Simulation summary

compound	space group	functional	lowest q = 0 optical phonon frequency ν_opt (minus sign if imaginary) [cm^-1]
zirconium orthogermanate	P21/m	SevenNet-l3i5 (machine-learned potential)	73.33
SrSc2ZrO6	Pmc21	MACE-MPA-0 (machine-learned potential)	99.97